First-principles data

HSE gives CsMg4SbP2 in P4/mmm, no. 123 a calculated direct band gap of 1.67 eV, a calculated band gap including spin-orbit coupling of 1.49 eV and a calculated smallest direct gap including spin–orbit coupling (SOC) of 1.54 eV. HSE gives Rb3NaCo2Br8 in P-3m1, no. 164 a calculated direct band gap of 4.16 eV. HSE predicts that C2H6CoO6 in P21/c, no. 14 has a calculated direct band gap of 4.71 eV. r2SCAN+U predicts that CuCd2F6 in P42/mnm, no. 136 has a calculated direct band gap of 2.82 eV. HSE gives TlCeI4 in C2/m, no. 12 a calculated direct band gap of 2.86 eV. HSE gives Li6MnFe2O6 in C2/m, no. 12 a calculated direct band gap of 3.27 eV. HSE gives AsSeBr in P21/m, no. 11 a calculated direct band gap of 1.64 eV and a calculated band gap including spin-orbit coupling of 1.56 eV. HSE predicts that CoWTeO6 in P21212, no. 18 has a calculated direct band gap of 4.25 eV and a calculated band gap including spin-orbit coupling of 4.03 eV. HSE predicts that Na2NpTiO6 in P4mm, no. 99 has a calculated direct band gap of 3.47 eV. HSE gives CoFeF4 in Pnc2, no. 30 a calculated direct band gap of 3.59 eV. HSE gives RbAu(N3)4 in C2/c, no. 15 a calculated direct band gap of 2.74 eV, a calculated band gap including spin-orbit coupling of 2.66 eV and a calculated smallest direct gap including spin–orbit coupling (SOC) of 2.77 eV. r2SCAN+U+rVV10 gives BiCrCl6 in C2 a calculated direct band gap of 2.58 eV and a calculated band gap including spin-orbit coupling of 2.45 eV.